compound & space group & functional & result \\
\hline
VAs & #187 & DFT (r2SCAN) & ρ × λ (worst axis) 48.2 ×10⁻¹⁶ Ω m² \\
Zr4InC2P & P-6m2 & DFT (r2SCAN) & ρ × λ (worst axis) 102 ×10⁻¹⁶ Ω m² \\
Sc5Si2Se2 & #64 & DFT (r2SCAN) & ρ × λ (worst axis) 34.4 ×10⁻¹⁶ Ω m²; current spin polarisation P 13 % \\
K2EuP2S7 & #5 & r²SCAN+rVV10 & ρ × λ (worst axis) 898 ×10⁻¹⁶ Ω m²; current spin polarisation P 56 % \\
BaMg5Cu2 & Immm & DFT (r2SCAN) & ρ × λ (worst axis) 16.0 ×10⁻¹⁶ Ω m² \\
La2Y3Pt4 & #14 & DFT (r2SCAN) & ρ × λ (worst axis) 36.3 ×10⁻¹⁶ Ω m² \\
Hf2WSi2 & #127 & DFT (r2SCAN) & ρ × λ (worst axis) 33.7 ×10⁻¹⁶ Ω m² \\
Ti2WPt & #123 & DFT (r2SCAN) & ρ × λ (worst axis) 23.2 ×10⁻¹⁶ Ω m² \\
Zr6Ir5Pd & #10 & DFT (r2SCAN) & ρ × λ (worst axis) 15.0 ×10⁻¹⁶ Ω m² \\
Ca3PdAg3 & #12 & DFT (r2SCAN) & ρ × λ (worst axis) 25.8 ×10⁻¹⁶ Ω m² \\
Fe5Ga3Si2 & #63 & DFT (r2SCAN) & ρ × λ (worst axis) 39.8 ×10⁻¹⁶ Ω m² \\
Ta2MoSi2 & #127 & DFT (r2SCAN) & ρ × λ (worst axis) 15.9 ×10⁻¹⁶ Ω m² \\
La2Ga2Al & #12 & DFT (r2SCAN) & ρ × λ (worst axis) 69.1 ×10⁻¹⁶ Ω m² \\
BaMgSn2 & #62 & DFT (r2SCAN) & ρ × λ (worst axis) 284 ×10⁻¹⁶ Ω m² \\
MgIn & R-3m & DFT (r2SCAN) & ρ × λ (worst axis) 11.4 ×10⁻¹⁶ Ω m² \\
Ti4Sb2N & #139 & DFT (r2SCAN) & ρ × λ (worst axis) 45.1 ×10⁻¹⁶ Ω m²; current spin polarisation P 12 % \\
Tb3FeB7 & #63 & DFT (r2SCAN) & ρ × λ (worst axis) 54.7 ×10⁻¹⁶ Ω m²; current spin polarisation P -3 % \\
ScTi3 & #25 & DFT (r2SCAN) & ρ × λ (worst axis) 24.8 ×10⁻¹⁶ Ω m² \\
SrZrPd2Sb2 & P-3m1 & DFT (r2SCAN) & ρ × λ (worst axis) 102 ×10⁻¹⁶ Ω m² \\
Ca2Ir4GaGe3 & #115 & DFT (r2SCAN) & ρ × λ (worst axis) 31.6 ×10⁻¹⁶ Ω m² \\
FeCu3Al6 & #156 & DFT (r2SCAN) & ρ × λ (worst axis) 67.2 ×10⁻¹⁶ Ω m² \\
BaMg4Sn8 & I4/mmm & DFT (r2SCAN) & ρ × λ (worst axis) 16.4 ×10⁻¹⁶ Ω m² \\
TaH & #66 & DFT (r2SCAN) & ρ × λ (worst axis) 14.1 ×10⁻¹⁶ Ω m² \\
Pd3Ga & #127 & DFT (r2SCAN) & ρ × λ (worst axis) 14.1 ×10⁻¹⁶ Ω m² \\